- Cs₂IrOCl₅ [I4mm]: LDA reflectance at 58.4 nm by TDDFT 10.2 %, reflectance at 30.4 nm by TDDFT 0.38 %, depth of absorption at 58.4 nm by TDDFT 10.5 nm, depth of absorption at 30.4 nm by TDDFT 72.3 nm